Computed values

Q: What does PBE+D3(BJ) give for Sb2TeSe (P3m1)?
A: The lattice parameter a is 4.192 angstrom and the cell length c is 22.81 angstrom.

Q: What does PBEsol give for orthorhombic ordered In0.75Ga0.25Sb (Amm2, #38)?
A: The lattice parameter a is 4.535 angstrom, the lattice parameter b is 9.103 angstrom, the cell length c is 12.84 angstrom, the crystal density is 5.647 g cm⁻³, the average nearest-neighbour interatomic distance is 2.740 angstrom and the average distance between Sb and its 4 nearest neighbours is 2.783 angstrom.